Simulation summary

| crystal | space group | functional | result |
|---|---|---|---|
| Eu3Al2F12 | P-3 | PBE | net spin moment 1.2 μ_B/atom |
| Ra2BaWO6 | C2/m | r2SCAN | ρ 8.23 g/cm3; energy of cohesion 5.85 eV atom⁻¹ |